ZnCuSr2 (space group R3m, rhombohedral) was studied in r2SCAN+SOC, where its volume equals 33 Å³ per atom.